DFT results

harmonic transition-state theory on optB88-vdW//rev-vdW-DF2 run on H2O2(ads) → OOH(ads) + H(ads) on Rh(111) at a Cl precoverage of 6.0 nm⁻², 1.01 nm² of surface per periodic cell (remark: the same calculation in rev-vdW-DF2 missed its lab check on clean surfaces' barriers; an adsorbed state may be short-lived) finished: base-10 logarithm of the forward reaction rate constant in s⁻¹ at 200 °C = 6.0, base-10 logarithm of the forward reaction rate constant in s⁻¹ at 300 °C = 7.1, base-10 logarithm of the forward reaction rate constant in s⁻¹ at 400 °C = 7.9, log10(k_rev/s⁻¹) at 300 °C, per site at unit coverages = 10.4